DFT results

formula, symmetry, system, method, remark, result
ilmenite-type NiTiO3, -, "Cl_O, 1 in 24", N12, not the ground state; doubtful: it includes the strain energy of another functional's geometry, substitution energy 2.9 eV
Y4Pd2Ag, R-3m, "(10-11) face, 12.6 Å film", BEEF-vdW, doubtful: it includes the strain energy of another functional's geometry, surface energy 1.1 J/m2
NiPbF6, R-3, "Sn_Pb, 1 in 4", DFT (r2SCAN), -, net spin moment of the cell 8 μB; largest spin moment on one atom 1.753 μB
CaRhSn2, Cmcm, "(001) face, 3.7 Å film", DFT-PBEsol, -, surface energy 1.2 J/m2
YSeF, P63/mmc, "(11-20) surface, 5.9 Å film", hybrid DFT (HSE06), -, theoretical band gap 3.1 eV
hcp Ru, P63/mmc, "Al substituting for Ru, 1 in 36", r2SCAN+D3(BJ), -, density of states within about 0.4 eV of the Fermi level 0.798 states/eV per atom
Nb2V2C3, C2/m, "(001) face, 14.9 Å film", SOGGA, -, work function 3.8 eV
ordered Hf0.5Zr0.5VS4, C2/m, "freestanding sheet, 2 layers", DFT (r2SCAN), -, net magnetic moment 0.2 μB/atom
IrRhAl2, Fm-3m, "(110) surface, 4.2 Å film", BEEF-vdW, doubtful, work function 5.1 eV
PbFCl-type CeOCl, P4/nmm, "V_O^{0}, 24-atom cell, from the pure elements", SevenNet-0 (machine-learned potential), -, formation energy 6.7 eV
Zr6CN2, P-31m, "(10-10) face, 14.7 Å film", DFT (LDA), -, work function 3.3 eV
Mo2CoNiSi2, R3m, "Sb_Si (4-fold site), 1 in 8", hybrid DFT (HSE06), doubtful: it includes the strain energy of another functional's geometry, substitution energy 0.7 eV
beta-MnSe, -, -, SCAN, -, largest spin moment on one atom 4.395 μB
WTiO4, Pmc21, "(110) face, 7.2 Å film", r2SCAN+rVV10, doubtful: it includes the strain energy of another functional's geometry, surface energy 0.7 J/m2
Hf2TiPd4As4, P1, "Sc_Hf (15-fold site), 1 in 6", DFT (r2SCAN), -, substitution energy -0.6 eV
Zr2AuGe2, P4/mbm, "Ti_Zr, 1 in 12", DFT-PBEsol, -, substitution energy 0.6 eV